Calculated properties

formula  space group  system  observed  method  remark  result
ordered In0.5Ga0.5P  Cm, No. 8  P = 1 GPa  -  DFT (PBEsol)  -  V/N 22.3 Å3/atom
In4PAs2Sb  Aem2  -  -  r2SCAN meta-GGA  doubtful: it includes the strain energy of another functional's geometry  E_form -0.32 eV/atom
O3Sn2Zn  -  two-dimensional (2D) nanosheet  -  r2SCAN+rVV10  -  directionally averaged hole effective mass (harmonic mean) 7.689 m_0
N7Ti3WZr3  Cm, No. 8  -  -  MACE-MPA-0 (machine-learned potential)  -  lowest ω_opt(Γ) (< 0 if imaginary) 26.12 cm^-1
rock-salt TiN  Fm-3m  -  bulk modulus = 292 GPa  AM05  -  bulk modulus B 303 GPa
Ge2HfN8Si3  Pm, No. 6  -0.8% biaxial strain parallel to (100)  -  r2SCAN meta-GGA  -  electron effective mass 0.41 m_0
wurtzite MgTe  P63mc  +1% biaxial strain in the (0001) plane  -  r2SCAN meta-GGA  -  total energy per atom referenced to zero strain 1.147 meV per atom; ⟨σ∥⟩ (tension positive) 0.660 GPa
ordered Ge0.25Si0.75O2  Immm, No. 71  +2.25% biaxial (001) strain at constant perpendicular cell length  -  DFT (PBE)  -  total energy per atom referenced to zero strain 19.19 meV per atom; ⟨σ∥⟩ (tension positive) 15.21 GPa
Mg2N4SiSn  C2, No. 5  P = 12 GPa  -  DFT (PBE)  -  calculated minimum direct band gap 2.558 eV
Co4NiSn10  I4/mmm, No. 139  -  -  SevenNet-l3i5 (machine-learned potential)  -  lowest ω_opt(Γ) (< 0 if imaginary) 30.24 cm^-1
Mo3Se6Te2W  P3m1, No. 156  uniaxially strained by +2% along [1-100], zero transverse strain  -  rev-vdW-DF2  -  electron effective mass 0.74 m_0
BaI3K  R-3, No. 148  -  -  PET-OMat-S+D3(BJ) (machine-learned potential)  -  bulk modulus B 11 GPa